Calculated properties

ZnAu₂F₈ (P2₁/c, #14) / the study of doping limits (r2SCAN, against HSE06's band edges) / n-type dopability limit below the conduction-band minimum (CBM): 0.09 eV
Al2S3 (R-3c) / the study of doping limits (r2SCAN+rVV10, against HSE06's band edges) / n-type dopability limit below the conduction-band minimum (CBM): 0.17 eV / E_F − E_V at the p-type doping limit: 0.48 eV
vacancy-ordered double perovskite Rb2SnBr6 (Fm-3m) / the study of doping limits (r2SCAN, against HSE06's band edges) / n-type dopability limit below the conduction-band minimum (CBM): -0.58 eV / E_F − E_V at the p-type doping limit: 0.43 eV / lower of the n-type and p-type doping limits: -0.58 eV
Sr₂CuO₂Br (R3̄m, #166) / the study of doping limits (r2SCAN, against HSE06's band edges) / n-type dopability limit below the conduction-band minimum (CBM): 1.12 eV / E_F − E_V at the p-type doping limit: 0.44 eV
BeGa2GeN4 (I-42m) / the study of doping limits (r2SCAN, against HSE06's band edges) / n-type dopability limit below the conduction-band minimum (CBM): 1.25 eV / E_F − E_V at the p-type doping limit: 1.74 eV
Er₂CI₂ (P3̄m1, #164) / the study of doping limits (r2SCAN+rVV10, against HSE06's band edges) / n-type dopability limit below the conduction-band minimum (CBM): -0.70 eV / E_F − E_V at the p-type doping limit: 0.68 eV
Sm₂O₃ (C2/m, #12) / the study of doping limits (r2SCAN, against HSE06's band edges) / n-type dopability limit below the conduction-band minimum (CBM): -0.05 eV / E_F − E_V at the p-type doping limit: 0.98 eV
CuPt-ordered Ga₀.₅Al₀.₅As / the study of doping limits (r2SCAN, against HSE06's band edges) / n-type dopability limit below the conduction-band minimum (CBM): -0.34 eV / E_F − E_V at the p-type doping limit: -0.51 eV / lower of the n-type and p-type doping limits: -0.51 eV
Cu₃VSe₄ (P4̄3m, #215) / the study of doping limits (r2SCAN, against HSE06's band edges) / n-type dopability limit below the conduction-band minimum (CBM): 0.07 eV / E_F − E_V at the p-type doping limit: -0.66 eV / larger of the n-type and p-type doping limits: 0.07 eV
AgGaTeS (Cc) / the study of doping limits (r2SCAN+rVV10, against HSE06's band edges) / n-type dopability limit below the conduction-band minimum (CBM): 0.62 eV / E_F − E_V at the p-type doping limit: -0.06 eV
SbSiTe3 (P-31m) / the study of doping limits (r2SCAN+rVV10, against HSE06's band edges) / n-type dopability limit below the conduction-band minimum (CBM): 0.35 eV / E_F − E_V at the p-type doping limit: -0.54 eV
ZnAl₂Te₄ (I4̄, #82) / the study of doping limits (r2SCAN, against HSE06's band edges) / n-type dopability limit below the conduction-band minimum (CBM): 0.642 eV / E_F − E_V at the p-type doping limit: 0.53 eV
PbCu₂O₂ (C2/c, #15) / the study of doping limits (r2SCAN, against HSE06's band edges) / n-type dopability limit below the conduction-band minimum (CBM): -0.15 eV / E_F − E_V at the p-type doping limit: -0.35 eV
Ca₂MgWO₆ (P2₁/c, #14) / the study of doping limits (r2SCAN, against HSE06's band edges) / n-type dopability limit below the conduction-band minimum (CBM): 0.05 eV / E_F − E_V at the p-type doping limit: 1.73 eV
PdSnS (P213) / the study of doping limits (r2SCAN, against HSE06's band edges) / n-type dopability limit below the conduction-band minimum (CBM): -2.77 eV / E_F − E_V at the p-type doping limit: -0.18 eV
zircon-type HoVO₄ / the study of doping limits (r2SCAN, against HSE06's band edges) / n-type dopability limit below the conduction-band minimum (CBM): -0.911 eV / E_F − E_V at the p-type doping limit: 0.90 eV
BaLaCuTe3 (Pnma) / the study of doping limits (r2SCAN, against HSE06's band edges) / n-type dopability limit below the conduction-band minimum (CBM): 0.25 eV / E_F − E_V at the p-type doping limit: 0.09 eV
Ca₃Al₃N₅ (P1̄, #2) / the study of doping limits (r2SCAN, against HSE06's band edges) / n-type dopability limit below the conduction-band minimum (CBM): 0.12 eV
GeAs₄Se₈ (F4̄3m, #216) / the study of doping limits (r2SCAN+rVV10, against HSE06's band edges) / n-type dopability limit below the conduction-band minimum (CBM): 0.15 eV / E_F − E_V at the p-type doping limit: -0.02 eV / lower of the n-type and p-type doping limits: -0.02 eV
tetragonal TiSnO₃ / the study of doping limits (r2SCAN, against HSE06's band edges) / n-type dopability limit below the conduction-band minimum (CBM): 0.96 eV / E_F − E_V at the p-type doping limit: 0.43 eV
CuHg₂GaTe₄ (Pmn2₁, #31) / the study of doping limits (r2SCAN+rVV10, against HSE06's band edges) / n-type dopability limit below the conduction-band minimum (CBM): 0.18 eV / E_F − E_V at the p-type doping limit: -0.09 eV
Hg₂Cd₂ZnSe₅ (I4̄m2, #119) / the study of doping limits (r2SCAN+rVV10, against HSE06's band edges) / n-type dopability limit below the conduction-band minimum (CBM): -0.48 eV / E_F − E_V at the p-type doping limit: -0.05 eV / lower of the n-type and p-type doping limits: -0.48 eV
cubic spinel CdIn₂O₄ / the study of doping limits (r2SCAN, against HSE06's band edges) / n-type dopability limit below the conduction-band minimum (CBM): -1.41 eV / E_F − E_V at the p-type doping limit: 1.86 eV
Ba2SrTeO6 (R-3) / the study of doping limits (r2SCAN, against HSE06's band edges) / n-type dopability limit below the conduction-band minimum (CBM): 1.51 eV / E_F − E_V at the p-type doping limit: 1.04 eV / lower of the n-type and p-type doping limits: 1.04 eV
Cd2Ge2SbAs3 (C2) / the study of doping limits (r2SCAN+rVV10, against HSE06's band edges) / n-type dopability limit below the conduction-band minimum (CBM): -0.43 eV / E_F − E_V at the p-type doping limit: -0.32 eV / lower of the n-type and p-type doping limits: -0.43 eV
Cu₂SiO₃ (P2₁2₁2₁, #19) / the study of doping limits (r2SCAN, against HSE06's band edges) / n-type dopability limit below the conduction-band minimum (CBM): 0.997 eV / E_F − E_V at the p-type doping limit: -0.88 eV
Mg2HgSe3 (Cc) / the study of doping limits (r2SCAN, against HSE06's band edges) / n-type dopability limit below the conduction-band minimum (CBM): -0.14 eV / E_F − E_V at the p-type doping limit: 0.34 eV / lower of the n-type and p-type doping limits: -0.14 eV
RbCu₃S₂ (C2/m, #12) / the study of doping limits (r2SCAN+rVV10, against HSE06's band edges) / n-type dopability limit below the conduction-band minimum (CBM): 0.88 eV / E_F − E_V at the p-type doping limit: -0.77 eV
orthorhombic ZnGeN2 (Pna21) / the study of doping limits (r2SCAN, against HSE06's band edges) / n-type dopability limit below the conduction-band minimum (CBM): -0.01 eV / E_F − E_V at the p-type doping limit: 1.24 eV / lower of the n-type and p-type doping limits: -0.01 eV
Sr2CdWO6 (P21/c) / the study of doping limits (r2SCAN, against HSE06's band edges) / n-type dopability limit below the conduction-band minimum (CBM): 1.14 eV / E_F − E_V at the p-type doping limit: 1.47 eV / lower of the n-type and p-type doping limits: 1.14 eV
RbAg2CuTe2 (C2/m) / the study of doping limits (r2SCAN+rVV10, against HSE06's band edges) / n-type dopability limit below the conduction-band minimum (CBM): 0.68 eV / E_F − E_V at the p-type doping limit: -0.41 eV
ordered Ge₀.₁₈₇₅Si₀.₈₁₂₅ (P1, #1) / the study of doping limits (r2SCAN, against HSE06's band edges) / n-type dopability limit below the conduction-band minimum (CBM): -1.07 eV / E_F − E_V at the p-type doping limit: -1.45 eV / lower of the n-type and p-type doping limits: -1.45 eV